When a slab model of the orthorhombic Pca21 Hf0.5Zr0.5O2 (100) surface (free-standing, 2 cation layers) (polar axis: c, ordering: alternate Hf and Zr planes, adsorbate loading per face: 2 H2O per 26 Å²) is calculated with LDA on r2SCAN+rVV10 geometries (remark: the same calculation in r2SCAN+rVV10 missed its lab check; rough, as the bare film leaves this phase), the energy change from the bare film (per H2O taken up, negative if favorable) is -1.671 eV.
When a Zn atom (bonded to 4 O at 1.90 to 1.99 Å) in amorphous In-Zn oxide (In:Zn = 1:2) (defect-free, quenched sample 1) is calculated with HSE06 on r2SCAN geometries (remark: such values missed their lab check; a learned potential made the glass), the quadrupole coupling C_Q of ⁶⁷Zn is -19.0 MHz.
We ran r2SCAN+rVV10 on a F interstitial defect in wurtzite CdSe in No. 186 and found that its Bader charge of the F atom (defect charge +1) is -0.66 e and its Bader charge of the F atom (defect charge -1) is -0.82 e.
We ran transition-state theory on optB88-vdW//r2SCAN+rVV10 (no better than guessing on published processes) on the initial uptake of tricarbonyl(trimethylenemethane)ruthenium after the inhibitor (dimethylamino)trimethylsilane (100 Pa; a layer with a one-molecule gap in each cell wherever it stays) on clean (0001) face of ruthenium versus the (0001) face of β-Si3N4 carrying 6.0 OH and 6.0 NH groups per square nanometer (precursor gas at 10 Pa) (remark: r2SCAN+rVV10 missed its lab check on sticking probabilities; first steps on ideal surfaces, not a film's selectivity; the limits are for a further step that takes 1 s or no time; the slab has a lower form; this approach missed its lab check on selectivity; uptake on Ru(0001) may be too high; uptake on hydroxylated Si3N4 is rough) and found that its lower limit of log10 of the uptake rate on Ru(0001) over that on hydroxylated Si3N4 (250 °C) is 10.0, its lower limit of log10 of the uptake rate on Ru(0001) over that on hydroxylated Si3N4 (350 °C) is 9.2, its upper limit of log10 of the uptake rate on Ru(0001) over that on hydroxylated Si3N4 (250 °C) is 11.5 and its upper limit of log10 of the uptake rate on Ru(0001) over that on hydroxylated Si3N4 (350 °C) is 10.4.
When AlH2I on the Al/Ni-terminated (110) surface of NiAl is calculated with detailed balance with unit sticking on RPBE//rev-vdW-DF2 (remark: the same calculation in rev-vdW-DF2 missed its lab check on binding energies), the log10 of the desorption rate constant in s⁻¹ (200 °C) is 2.5, the log10 of the desorption rate constant in s⁻¹ (300 °C) is 5.1 and the log10 of the desorption rate constant in s⁻¹ (400 °C) is 6.8.
When the reaction SiH2I2* → SiH2I* + I* on Si-terminated IrSi(011) (axes b < a < c) is calculated with harmonic transition-state theory on rev-vdW-DF2 (remark: this method missed its lab check on barriers; it probably has a faster way to split; the saddle is mainly another motion than the bond's breaking; further bonds break past the saddle), the log10 of the forward rate constant in s⁻¹ (200 °C) is 10.0, the log10 of the forward rate constant in s⁻¹ (300 °C) is 10.4, the log10 of the forward rate constant in s⁻¹ (400 °C) is 10.7, the log10 of the backward rate constant in s⁻¹ (300 °C, per site at unit coverages) is -5.9 and the log10 of the reaction probability per collision from the gas (300 °C) is -0.3.
When the gas-phase reaction Pd(dmap)2 + H2O → Pd(OH)(dmap) + Hdmap (dmap: 1-dimethylamino-2-propoxo) is calculated with CCSD(T)//PBE0-D3(BJ) (remark: not checked against measurements; the saddle lies below the separated products; the barrier from the reactants' complex may be much higher), the activation enthalpy at 298 K (one step, from separated reactants) is 61.9 kJ/mol.
We ran r2SCAN meta-GGA on a Zn atom (bonded to 4 O; 3.85 Å from the defect) at interstitial H (charge -1; as H on metal; nearest metals Zn at 1.7 Å, Zn at 1.9 Å, In at 2.2 Å, Zn at 2.7 Å and Ga at 3.5 Å) in amorphous In-Ga-Zn oxide (In:Ga:Zn = 1:1:2) (remark: such values missed their lab check; a learned potential made the glass; usually not the lowest form at this charge; the sign means little, as η is near 1) and found that its quadrupole coupling C_Q of ⁶⁷Zn is 29.0 MHz and its field-gradient asymmetry η is 1.
When an O atom (bonded to 1 In, 1 Ga and 1 Zn; 2.73 Å from the defect) at interstitial H (charge +1; as a hydroxyl; nearest metals In at 2.6 Å, In at 2.6 Å, Zn at 2.8 Å, In at 2.8 Å and Zn at 3.0 Å) in amorphous InGaZnO4 of low density (4.75 g/cm³) is calculated with r2SCAN meta-GGA (remark: not checked against measurements; a learned potential made the glass; without the cell's charged background, about 0.2 eV higher per unit of positive charge; with the core hole its sign may differ), the initial-state O 1s binding-energy shift (relative to its element's mean in the defect-free film) is 0.20 eV and the initial-state O 1s binding-energy shift (relative to the same atom without the defect) is 0.19 eV.
We ran r2SCAN-D4//ωB97X-D3(BJ) on the gas-phase dissociative ionization e⁻ + ZrCp(OH)2 → ZrCp(OH) + OH⁺ + 2 e⁻ (remark: not checked against measurements) and found that its thermochemical threshold energy at 0 K is 18.32 eV.
When an In atom (bonded to 5 O; to 6 O without the defect; 2.89 Å from the defect) at interstitial H (charge -1; as H on metal; nearest metals Zn at 1.7 Å, In at 1.9 Å, In at 2.9 Å, Zn at 3.1 Å and In at 3.5 Å) in amorphous 5:1:3 indium-gallium-zinc oxide is calculated with HSE06 on r2SCAN geometries (remark: such values missed their lab check, which had only other elements; a learned potential made the glass; usually not the lowest form at this charge; includes a lasting rearrangement of the glass), the quadrupole coupling C_Q of ¹¹⁵In is 322 MHz.
When MoSi2(112) (tetragonal, Si termination) with Cl on one top-plane Si site (Cl moves off-site on relaxation) is calculated with rev-vdW-DF2, the height of Cl above the clean surface's top atoms is 1.04 Å, the displacement of Cl from the lattice site is 1.54 Å, the distance from Cl to the nearest Mo is 2.42 Å, the Bader charge of Cl is -0.57 e and the largest displacement of a host atom is 0.17 Å.
When halite-structured GaN with a cation-site Ca occupancy of 6.25% and compensating nitrogen vacancies making up 2.08% of the N sublattice (fully relaxed Ga45Ca3N47 supercell, one special quasi-random structure) is calculated with DFT (PBEsol) (remark: the same calculation in HSE06 missed its lab check), the calculated band gap (counting any defect levels) is 1.2 eV.
We ran r2SCAN+rVV10 on a vacuum-separated HfO2 (001) slab containing 6 cation layers and constructed from the monoclinic structure (space group P21/c) (2×1 cell, bare, doped with 1 Si for Hf per 53 Å² cell, dopants in the second cation layer) (remark: this method missed its lab check) and found that its segregation energy from the film's middle (negative if favorable) is -0.422 eV per Si.
We ran r2SCAN+rVV10//rev-vdW-DF2 on HCOOH adsorbed on Rh(111) precovered with 6.0 Cl per nm² (1.01 nm² cell) (remark: the same calculation in rev-vdW-DF2 missed its lab check on clean surfaces; an adsorbed state may be short-lived; the slab's lower magnetic state isn't used) and found that its change in adsorption energy from the clean surface (positive if weaker) is 0.01 eV.
When a Ti interstitial defect in monoclinic HfO2 in No. 14 (spin state with total moment 1 μB for defect charge +3 and 0 μB for defect charge +2) is calculated with HISS (remark: the spin is unsure; a lower electronic state was found; this method missed its lab check), the transition level above valence band (+3/+2) is 3.79 eV and the transition level below conduction band (+3/+2) is 2.79 eV.
When a pair of neutral Na and Pd atoms in vacuum (lowest electronic state found, head-on collision, vs. center-of-mass energy) is calculated with scalar-relativistic Hartree-Fock (remark: not checked against measurements), the distance of closest approach (at 1 eV) is 2.026 Å, the distance of closest approach (at 3 eV) is 1.788 Å, the distance of closest approach (at 10 eV) is 1.495 Å, the distance of closest approach (at 30 eV) is 1.239 Å, the distance of closest approach (at 100 eV) is 0.965 Å and the distance of closest approach (at 300 eV) is 0.721 Å.
When the reaction O-H* + HfCl4 → O-HfCl3* + HCl (first ligand exchange) on α-cristobalite SiO2(101) with 2.4 OSiMe3 and 2.4 OH per nm² (lateral cell area of 1.63 nm²) is calculated with rev-vdW-DF2//r2SCAN+rVV10 (remark: not checked against measurements), the adsorption energy before reaction (negative if bound) is -0.73 eV, the reaction energy (from the separated reactants to the separated products) is -0.02 eV, the reaction energy (from the separated reactants to the adsorbed products, before desorption) is -0.38 eV and the desorption energy of the gaseous product is 0.36 eV.
When a surface Si atom (bonded to 3 Si, and to Ge of the adsorbate; 0.4 Å below the adsorbate-free surface's top heavy atom) beside reacted GeCl4 (split into Cl2Ge (on Si) and 2 × Cl (on Si)) on bare Si(100) p(2×2) surface with tilted dimers (coverage = 0.85/nm2) is calculated with r2SCAN on r2SCAN+rVV10 geometries (remark: other products may be lower), the Bader charge of Si (ground state) is -0.05 e and the Bader charge of Si (with the core hole, counting its charge) is -1.30 e.
When P42/nmc HfO2 containing 12.5 cation% La, 6.25 cation% Ti and compensating vacancies on 3.12% of O sites (fully relaxed Hf26La4Ti2O62 supercell, one special quasi-random structure) is calculated with HSE06 on r2SCAN+rVV10 geometries (remark: not checked against measurements; the tetragonal cell is distorted, and is tetragonal only on average), the calculated band gap (counting any defect levels) is 4.8 eV.
We ran HSE06-D3//r2SCAN+rVV10 on AlEt3 adsorbed on hydroxylated rutile SnO2(110), with 4.7 terminal OH and 4.7 bridging OH per nm² (associative (non-dissociative) adsorption at 0.78 nm⁻²) (remark: not checked against measurements; the gap nearly closes, so it's sensitive to the cell and method; depends on the slab's thickness; counts from the monomer, though the vapour can be largely dimers; at best metastable, as a reacted form is lower in r2SCAN+rVV10) and found that its adsorption energy (negative if bound) is -1.52 eV.
We ran HSE06-D3(BJ)//r2SCAN+rVV10 on the reaction O-H* + Hf(NMe2)4 → O-Hf(NMe2)3* + HNMe2 (first ligand exchange) on GaAs(110), with one OH on each top Ga and one H on each top As (1.35 nm² cell) (remark: r2SCAN+rVV10 missed its lab check on barriers; a barrierless path may exist; a lower path may exist) and found that its activation barrier (from the adsorbed state) is 0.04 eV, its transition-state energy (relative to the separated reactants) is -1.26 eV, its reverse barrier (from the adsorbed products) is 0.80 eV and its overall barrier (largest rise from any state to a later one, desorption included) is 0.57 eV.
We ran r2SCAN meta-GGA on an O atom (bonded to 1 In and 2 Ga; 2.55 Å from the defect) at interstitial H (charge -1; as H on metal; nearest metals In at 1.9 Å, In at 2.0 Å, Ga at 2.6 Å, In at 2.9 Å and Ga at 3.4 Å) in amorphous In-Ga oxide (In:Ga = 1:1) (remark: not checked against measurements; a learned potential made the glass; usually not the lowest form at this charge; includes a lasting rearrangement of the glass; without the cell's charged background, about 0.2 eV higher per unit of positive charge; with the core hole its sign may differ) and found that its initial-state O 1s binding-energy shift (relative to its element's mean in the defect-free film) is 0.47 eV and its initial-state O 1s binding-energy shift (relative to the same atom without the defect) is -0.04 eV.
When the appearance of H⁺ from gaseous ZnH(CF3) under electron impact (co-products: Zn(CF3) + 2 e⁻) is calculated with CCSD(T)//ωB97X-D3(BJ) (remark: not checked against measurements), the thermochemical threshold energy at 0 K is 17.00 eV.
We ran ωB97M(2)//PBE0-D3(BJ) on the gas-phase reaction MoCpMe(CO)3 + H2 → MoCpH(CO)3 + CH4 (remark: not checked against measurements; oxidative addition wasn't searched) and found that its activation enthalpy at 298 K (one step, from separated reactants) is 204.6 kJ/mol.
We ran harmonic transition-state theory on optB88-vdW//rev-vdW-DF2 on CCHCH2CCCH2CH2CO(ads) → CCHCHCCCH2CH2CO(ads) + H(ads) on the Ru(0001) surface (remark: the same calculation in rev-vdW-DF2 missed its lab check on barriers) and found that its log10 of the forward rate constant in s⁻¹ (200 °C) is 6.9, its log10 of the forward rate constant in s⁻¹ (300 °C) is 8.1, its log10 of the forward rate constant in s⁻¹ (400 °C) is 8.9 and its log10 of the backward rate constant in s⁻¹ (300 °C, per site at unit coverages) is 6.1.
When a-In-Ga-Zn-O (In:Ga:Zn = 1:4:1) containing an O_i defect (at a site where it rests at charge 0 as a peroxide ion, with O bonded to Ga at 1.89 Å, In at 2.11 Å, and O bonded to Ga at 1.94 Å, Zn at 2.10 Å) is calculated with HISS (remark: a learned potential made the glass; not checked against measurements, and a related check on crystals missed; one site in one model), the transition level below conduction band (0/-2) is 1.71 eV and the transition level above valence band (0/-2) is 2.23 eV.
We ran ωB97M-V//ωB97X-D3(BJ) on the gas-phase dissociation Si(NH2)(OMe)2⁺ → Si(OMe)2 + NH2⁺ (remark: not checked against measurements) and found that its dissociation energy at 0 K is 7.71 eV.
We ran PBE0-D3(BJ)//ωB97X-D3(BJ) on gas-phase dissociative attachment (e + IrO2(OH)2 → OH + IrO2(OH)⁻) (remark: not checked against measurements) and found that its thermochemical threshold energy at 0 K is -0.53 eV.
We ran PBE0-D3(BJ)//ωB97X-D3(BJ) on gas-phase dissociative attachment (e + H3PO3 → OH + HOPHO⁻) (parent molecule: phosphonic acid) (remark: not checked against measurements) and found that its thermochemical threshold energy at 0 K is 3.12 eV.
We ran ωB97M-V//ωB97X-D3(BJ) on the gas-phase dissociative electron attachment e⁻ + i-Si4H10 → Si(SiH3)3⁻ + H (remark: not checked against measurements) and found that its thermochemical threshold energy at 0 K is 1.05 eV.
When the removal of one surface atom as ZnCl2(g) on hydroxylated wurtzite ZnO(0001) with 5.6 bridging OH per nm², after adsorbing 3.7 HCl per nm² (A = 1.08 nm² per surface cell) is calculated with r2SCAN+rVV10 (remark: not checked against measurements; a rebuilt layer, which a real surface needn't reach; an upper bound; the polar slab has an unscreened field), the removal energy (at the easiest site found, with any ligands taken from the surface) is 4.37 eV.